Computed values

compound, symmetry, case, functional, remark, result, experiment
SrCa₂TeO₆, R-3, "neutral vacant Sr site, calculated in a cell of 40 atoms", DD-RSH-CAM, -, theoretical largest spacing between adjacent energy levels near the Fermi level 4.250 eV; theoretical occupied-unoccupied gap 1.941 eV; M_tot per cell 2 μB; maximum local spin moment 0.370 μB, -
PtAgCu₂(100) surface, I4/mmm, 8.0 Å thin film, HSE06, -, electron work function 4.69 eV, -
La₃Sb, Pm-3m, -, HISS, -, density of electronic states g(E) within roughly 0.4 eV on either side of the Fermi level 0.942 states/eV per atom, -
Pd₃Si₄, C2/m, -, LDA (VWN), -, density of electronic states g(E) within roughly 0.4 eV on either side of the Fermi level 0.333 states/eV per atom, -
ordered Sn₀.₆Ge₀.₄, Cm, "substitutional Sb on the Ge site (next to 3 Ge and 1 Sn), 1/12 substitution", HSE06, -, density of electronic states g(E) within roughly 0.4 eV on either side of the Fermi level 0.114 states/eV per atom, -
Y₂CrPt₃Si₄, P-4m2, "neutral Pt on the Si site (site 1 of 3), 30 atoms per supercell, pure elements as reference", PET-OMat-S (machine-learned potential), -, formation energy 0.96 eV, -
ordered Si₀.₅Ge₀.₁₂₅Sn₀.₃₇₅, Pmm2, "neutral vacant Si site (site 3 of 3), calculated in a cell of 32 atoms", optB88-vdW, -, density of electronic states g(E) within roughly 0.4 eV on either side of the Fermi level 0.261 states/eV per atom, -
HfPdSi, P31m, -, r2SCAN+rVV10+SOC, -, density of electronic states g(E) within roughly 0.4 eV on either side of the Fermi level 0.385 states/eV per atom, -
La₃IrNi₂Zn₃(10-10) surface, P-62m, 6.2 Å thin film, PBEsol, -, electron work function 2.75 eV, -
YCoSi, P4/nmm, -, PBEsol, -, density of electronic states g(E) within roughly 0.4 eV on either side of the Fermi level 0.878 states/eV per atom, -
Ti5MnIr6, P2/m, -, r2SCAN, not the ground state, bulk elastic modulus 236 GPa, -
Ti4Co5Ag, P4/mmm, "(110) surface, 8.4 Å film", PBEsol, -, density of electronic states g(E) within roughly 0.2 eV on either side of the Fermi level 0.723 states/eV per atom, -
CuAl₅(101) surface, P4/mmm, 5.4 Å thin film, vdW-DF3-opt2, doubtful: it includes the strain energy of another functional's geometry, surface energy 1.17 J m-2, -
Ti₂Mn₃Si, P6₃/mmc, -, PET-OMat-S (machine-learned potential), -, cell volume per atom 12.7 Å³/atom, -
ordered Mg₁.₅Cd₀.₅SnO₄, C2/m, "neutral vacant Sn site, calculated in a cell of 28 atoms", LDA, -, theoretical largest spacing between adjacent energy levels near the Fermi level 1.517 eV; theoretical occupied-unoccupied gap 0.000 eV, -
MgYNi₂Si₂(10-10) surface, P-3m1, 7.0 Å thin film, HSE06, -, theoretical bandgap energy 0.00 eV, -
orthorhombic EuCrO₃(001) surface, -, 8.0 Å thin film, r2SCAN, not the ground state, spin polarization P close to the Fermi level 100 %; maximum local spin moment 6.318 μB, -
LiFeCl₄(100) surface, I-4, 8.4 Å thin film, HSE06, -, total magnetic moment per atom 0.83 μ_B/atom, -
GaSiTe₄, I-4, "substitutional Zn on the Ga site, 1/8 substitution", HSE06, "doubtful: the cells may differ in a second way, such as a distortion that only some of them made, so their differences needn't come from the stated change", energy of substitution 0.47 eV, -
K2NiF4-type Sr₂VO₄, -, "substitutional Bi on the Sr site, 1/10 substitution", OFR2, -, density of electronic states g(E) within roughly 0.4 eV on either side of the Fermi level 0.244 states/eV per atom; spin polarization P close to the Fermi level 89.39 %; M_tot per cell 5.94 μB; maximum local spin moment 1.174 μB, -
Co3Cu, -, "(11-20) film, about 7 Å thick ({110} on the underlying cubic axes), with Pt for the outermost Cu", HSE06, -, electron work function 4.61 eV, -
Pt₃Au₂Cu₄, C2/m, -, r2SCAN+rVV10, doubtful: it includes the strain energy of another functional's geometry, E_form -0.10 eV per atom, -
SnGeSi₄, P3m1, "substitutional Mg on the Sn site (next to 1 Ge and 3 Si), 1/6 substitution", r2SCAN, -, length of lattice vector a 3.970 Å; lattice parameter c 19.92 Å; average distance from the dopant site to its 4 nearest neighbors 2.536 Å; per-atom volume change ΔV/V0 -0.485 %, -
ordered AlP₀.₆Sb₀.₄, Imm2, -, LDA, doubtful, conduction-band effective mass 0.34 m0, -
K₄PdP₂S₈, P-1, "substitutional O on the S site (site 4 of 4), 1/16 substitution", HSE06, -, theoretical largest spacing between adjacent energy levels near the Fermi level 2.835 eV; theoretical occupied-unoccupied gap 2.835 eV, -
MgGeP2, I-42d, "Be substituting for Mg, 1 in 10", AM05, -, theoretical largest spacing between adjacent energy levels near the Fermi level 1.406 eV; theoretical occupied-unoccupied gap 1.406 eV, "undoped MgGeP2 (sphalerite, F-43m): band gap 2.0 eV"
CuTiGe, I4/mmm, "substitutional Al on the Ge site, 1/18 substitution", PBEsol, -, energy of substitution 0.96 eV, -
α-sodium monouranate, -, "substitutional Mg on the Na site, 1/8 substitution", DD-RSH-CAM, "doubtful: the cells may be in different spin or electronic states, so their differences needn't come from the stated change", theoretical largest spacing between adjacent energy levels near the Fermi level 2.037 eV; theoretical occupied-unoccupied gap 1.799 eV; maximum local spin moment 0.578 μB, -
MgCrAlO₄, Imma, -, PET-OMat-S (machine-learned potential), doubtful: it relaxed to a cell whose proportions differ from the given one's by over 8%, bulk elastic modulus 158 GPa, -
Sr₃In₄Ge₂(110) surface, C2/m, 17.2 Å thin film, r2SCAN, -, average nearest-neighbour interatomic distance 2.902 Å; distance between the top and bottom atomic planes of the slab 15.96 Å; closest atom–atom distance 2.604 Å, -
CaAg₂GaS₄(100) surface, I-42m, 16.9 Å thin film, HISS, -, theoretical bandgap energy 0.00 eV, -
Zr₃IrGa₅, P31m, "neutral vacant Ga site (12-fold site), 27 atoms per supercell, pure elements as reference", PET-OMAD-S (machine-learned potential), -, formation energy 1.90 eV, -